DFT results

compound  space group  method  result
B6Ta3Ti2  Cmmm, No. 65  r2SCAN  unscreened Drude ħω_p 3.65 eV; minimum unscreened plasma energy over polarizations 2.95 eV; first (lowest) plasmon energy 22.85 eV; absorptance averaged over the solar spectrum in the opaque limit 44 %; visible light transmittance of a 10 nm film 22 %; spectral width of the hyperbolic regime 0.00 eV
LuCu2Si2  I4/mmm  r2SCAN  unscreened Drude ħω_p 4.90 eV; minimum unscreened plasma energy over polarizations 4.61 eV; first (lowest) plasmon energy 17.21 eV; absorptance averaged over the solar spectrum in the opaque limit 46 %; visible light transmittance of a 10 nm film 28 %; spectral width of the hyperbolic regime 0.00 eV
Pd2Sc2Si  C2/c, No. 15  r2SCAN  unscreened Drude ħω_p 2.44 eV; minimum unscreened plasma energy over polarizations 2.09 eV; first (lowest) plasmon energy 14.30 eV; quasi-static Q_LSPR (−ε1/ε2) at 633 nm 0.22; absorptance averaged over the solar spectrum in the opaque limit 44 %; visible light transmittance of a 10 nm film 31 %
N4TaTi3  Pm-3m, No. 221  r2SCAN  unscreened Drude ħω_p 8.58 eV; first (lowest) plasmon energy 16.13 eV; quasi-static Q_LSPR (−ε1/ε2) at 633 nm 5.4; absorptance averaged over the solar spectrum in the opaque limit 17 %; visible light transmittance of a 10 nm film 60 %; avg. Im ε_inter for λ from 800 to 2500 nm 9.8
Cu8Rh3Sr3  Immm, No. 71  r2SCAN  unscreened Drude ħω_p 2.47 eV; minimum unscreened plasma energy over polarizations 2.01 eV; first (lowest) plasmon energy 8.15 eV; quasi-static Q_LSPR (−ε1/ε2) at 633 nm 0.20; absorptance averaged over the solar spectrum in the opaque limit 43 %; visible light transmittance of a 10 nm film 29 %
CsCl-type InRh  Pm-3m, No. 221  r2SCAN  unscreened Drude ħω_p 5.06 eV; first (lowest) plasmon energy 12.87 eV; quasi-static Q_LSPR (−ε1/ε2) at 633 nm 0.02; absorptance averaged over the solar spectrum in the opaque limit 47 %; visible light transmittance of a 10 nm film 33 %; avg. Im ε_inter for λ from 800 to 2500 nm 19
MoFe4Ru  F-43m  r2SCAN  unscreened Drude ħω_p 3.07 eV; first (lowest) plasmon energy 9.70 eV; quasi-static Q_LSPR (−ε1/ε2) at 633 nm 0.10; absorptance averaged over the solar spectrum in the opaque limit 37 %; visible light transmittance of a 10 nm film 13 %; avg. Im ε_inter for λ from 800 to 2500 nm 51
Ag2Au4Ba3  C2/m, No. 12  r2SCAN  unscreened Drude ħω_p 3.73 eV; minimum unscreened plasma energy over polarizations 2.91 eV; first (lowest) plasmon energy 7.27 eV; quasi-static Q_LSPR (−ε1/ε2) at 633 nm 0.27; absorptance averaged over the solar spectrum in the opaque limit 50 %; visible light transmittance of a 10 nm film 40 %